First-principles data

Formula; Space group; System; Theory; Remark; Result
beta-CaB4O7; -; -; r²SCAN; -; "rms atomic displacement of calcium per Cartesian direction at 298 K 0.094 Å; rms atomic displacement of boron per Cartesian direction at 298 K 0.058 Å; rms atomic displacement of oxygen per Cartesian direction at 298 K 0.063 Å"
CaPd5Si2; Immm; -; r²SCAN; -; "plasma energy ħω_p along a 3.3 eV; plasma frequency along the b axis 6.0 eV; ħω_p,c 3.4 eV"
CsHoS2; R-3m; T/K = 300; r2SCAN+rVV10; -; "median heat-carrier MFP 28 nm; median phonon group velocity (heat-carrying modes) 1.9 km/s; median lifetime of heat-carrying phonons 13 ps"
AgZnFeF6; P-31c; -; HSE06; -; "electronic contribution to the dielectric constant 2.44; refractive index 1.56; double refraction 0.045; below-gap reflectance 0.048; electronic polarizability 9.58 Å³ per formula unit"
β-ZnB4O7; -; holes; r2SCAN + SOC; -; "S (600 K, doping 1e+18 cm⁻³) 696 uV/K; S (600 K, doping 1e+19 cm⁻³) 498 uV/K; S (600 K, doping 1e+20 cm⁻³) 302 uV/K; S (600 K, doping 1e+21 cm⁻³) 126 uV/K"
LiNb3O8; Cm; -; r²SCAN; signs depend on the cell's orientation; "electro-optical coefficient r62 -11.7 pm/V; electro-optical coefficient r42 5.34 pm/V; electro-optical coefficient r11 -4.09 pm/V; electro-optical coefficient r33 4.08 pm/V; electro-optical coefficient r51 -2.72 pm/V; electro-optical coefficient r21 -2.58 pm/V"
BaTiO3; P21/m; -; r²SCAN; -; "upper limit of the phonon spectrum 866 1/cm; highest LO phonon frequency at Γ 866 1/cm; mean vibrational frequency 333 1/cm; Debye temperature from the mean phonon frequency 640 K; largest phonon DOS gap 40 1/cm; zero-point energy correction 62.0 meV per atom"
NaFe2(HPO4)(PO4); P-1; T/K = 300; r2SCAN+U; -; "3rd-order/2nd-order force ratio in percent for thermal displacements with classical statistics 15; percentage contribution of four-phonon processes to the scattering of heat-carrying phonons 22; percent of lattice heat conduction due to interband phonon tunneling 34"